With CHGNet 0.3.0 (machine-learned potential), we obtain for rhombohedral PbSnTe₂ (R3m, #160) an average volume per atom of 34 Å3/atom.

Calculations on tetragonal Fe₇Ga (I4/mmm, #139) with DFT (PBEsol) yield an average volume per atom of 11 Å3/atom.